| compound | symmetry | functional | result |
|---|---|---|---|
| Zr2Fe5B4 | Fmmm | r2SCAN | interband imaginary permittivity ε″ at 3 eV 14; interband imaginary permittivity ε″ at 5 eV 9.6 |
| Ir2ZrIn | I4/mmm | r2SCAN | interband imaginary permittivity ε″ at 0.5 eV 2.1; interband imaginary permittivity ε″ at 0.75 eV 5.6; interband imaginary permittivity ε″ at 1 eV 10; interband imaginary permittivity ε″ at 1.25 eV 11; interband imaginary permittivity ε″ at 1.5 eV 12; interband imaginary permittivity ε″ at 2 eV 19 |
| Zn4CuBa | C2/m, #12 | r2SCAN | interband imaginary permittivity ε″ at 0.5 eV 66; interband imaginary permittivity ε″ at 0.75 eV 44; interband imaginary permittivity ε″ at 1 eV 38; interband imaginary permittivity ε″ at 1.25 eV 37; interband imaginary permittivity ε″ at 1.5 eV 30; interband imaginary permittivity ε″ at 2 eV 26 |
| LaRu2As2 | P4/nmm | r2SCAN | interband imaginary permittivity ε″ at 0.5 eV 42; interband imaginary permittivity ε″ at 0.75 eV 33; interband imaginary permittivity ε″ at 1 eV 30; interband imaginary permittivity ε″ at 1.25 eV 21; interband imaginary permittivity ε″ at 1.5 eV 20; interband imaginary permittivity ε″ at 2 eV 18 |
| AlInAu3Ca | C2/c, #15 | r2SCAN | interband imaginary permittivity ε″ at 3 eV 7.9; interband imaginary permittivity ε″ at 5 eV 4.0 |
| Mg4Ca5Ba | P4/mmm, #123 | r2SCAN | interband imaginary permittivity ε″ at 0.5 eV 65; interband imaginary permittivity ε″ at 0.75 eV 24; interband imaginary permittivity ε″ at 1 eV 13; interband imaginary permittivity ε″ at 1.25 eV 13; interband imaginary permittivity ε″ at 1.5 eV 10; interband imaginary permittivity ε″ at 2 eV 8.2 |
| Sn3AuCa3Ge2 | P-62m, #189 | r2SCAN | interband imaginary permittivity ε″ at 3 eV 14; interband imaginary permittivity ε″ at 5 eV 6.3 |
| In3RhSc2YGe2 | Amm2, #38 | r2SCAN | interband imaginary permittivity ε″ at 3 eV 19; interband imaginary permittivity ε″ at 5 eV 8.7 |
| Ga4Pt5La2 | Fmmm, #69 | r2SCAN | interband imaginary permittivity ε″ at 0.5 eV 67; interband imaginary permittivity ε″ at 0.75 eV 67; interband imaginary permittivity ε″ at 1 eV 37; interband imaginary permittivity ε″ at 1.25 eV 20; interband imaginary permittivity ε″ at 1.5 eV 16; interband imaginary permittivity ε″ at 2 eV 14 |
| Pd6ScAs | P4/mmm, #123 | r2SCAN | interband imaginary permittivity ε″ at 3 eV 16; interband imaginary permittivity ε″ at 5 eV 8.5 |
| SnZr2C MAX phase | P6_3/mmc, #194 | r2SCAN | interband imaginary permittivity ε″ at 3 eV 14; interband imaginary permittivity ε″ at 5 eV 10 |
| CuBSe2 | C2/m, #12 | r2SCAN | interband imaginary permittivity ε″ at 0.5 eV 29; interband imaginary permittivity ε″ at 0.75 eV 7.9; interband imaginary permittivity ε″ at 1 eV 7.3; interband imaginary permittivity ε″ at 1.25 eV 9.0; interband imaginary permittivity ε″ at 1.5 eV 10; interband imaginary permittivity ε″ at 2 eV 4.6 |
| Sc2MoRu3 | Cmmm | r2SCAN | interband imaginary permittivity ε″ at 3 eV 24; interband imaginary permittivity ε″ at 5 eV 14 |
| Ba3In2Sn7 | R-3m | r2SCAN | interband imaginary permittivity ε″ at 0.5 eV 135; interband imaginary permittivity ε″ at 0.75 eV 114; interband imaginary permittivity ε″ at 1 eV 66; interband imaginary permittivity ε″ at 1.25 eV 43; interband imaginary permittivity ε″ at 1.5 eV 29; interband imaginary permittivity ε″ at 2 eV 18 |
| ZnAgMgLa | F-43m, #216 | r2SCAN | interband imaginary permittivity ε″ at 3 eV 11; interband imaginary permittivity ε″ at 5 eV 5.9 |
| CaWB4 | P6/mmm | r2SCAN | interband imaginary permittivity ε″ at 0.5 eV 40; interband imaginary permittivity ε″ at 0.75 eV 37; interband imaginary permittivity ε″ at 1 eV 31; interband imaginary permittivity ε″ at 1.25 eV 25; interband imaginary permittivity ε″ at 1.5 eV 20; interband imaginary permittivity ε″ at 2 eV 13 |
| CuNb | Cmcm, #63 | r2SCAN | interband imaginary permittivity ε″ at 3 eV 19; interband imaginary permittivity ε″ at 5 eV 9.1 |
| Ga3Ni2Sc2 | C2/m, #12 | r2SCAN | interband imaginary permittivity ε″ at 0.5 eV 57; interband imaginary permittivity ε″ at 0.75 eV 42; interband imaginary permittivity ε″ at 1 eV 37; interband imaginary permittivity ε″ at 1.25 eV 31; interband imaginary permittivity ε″ at 1.5 eV 20; interband imaginary permittivity ε″ at 2 eV 16 |
| Zn2Au5Ag | Pbam, #55 | r2SCAN | interband imaginary permittivity ε″ at 3 eV 10; interband imaginary permittivity ε″ at 5 eV 4.3 |
| PtPdV2 | Cmmm, #65 | r2SCAN | interband imaginary permittivity ε″ at 0.5 eV 58; interband imaginary permittivity ε″ at 0.75 eV 38; interband imaginary permittivity ε″ at 1 eV 39; interband imaginary permittivity ε″ at 1.25 eV 38; interband imaginary permittivity ε″ at 1.5 eV 32; interband imaginary permittivity ε″ at 2 eV 33 |
| VTiN2 | P4/mmm, #123 | r2SCAN | interband imaginary permittivity ε″ at 0.5 eV 16; interband imaginary permittivity ε″ at 0.75 eV 20; interband imaginary permittivity ε″ at 1 eV 25; interband imaginary permittivity ε″ at 1.25 eV 39; interband imaginary permittivity ε″ at 1.5 eV 50; interband imaginary permittivity ε″ at 2 eV 17 |
| RbMo6Se7 | R-3 | r2SCAN | interband imaginary permittivity ε″ at 0.5 eV 11; interband imaginary permittivity ε″ at 0.75 eV 11; interband imaginary permittivity ε″ at 1 eV 6.9; interband imaginary permittivity ε″ at 1.25 eV 4.1; interband imaginary permittivity ε″ at 1.5 eV 3.7; interband imaginary permittivity ε″ at 2 eV 8.8 |
| Co3IrGa4 | I4/mmm | r2SCAN | interband imaginary permittivity ε″ at 3 eV 11; interband imaginary permittivity ε″ at 5 eV 7.5 |
| BiInPt2 | P-6m2, #187 | r2SCAN | interband imaginary permittivity ε″ at 3 eV 14; interband imaginary permittivity ε″ at 5 eV 8.1 |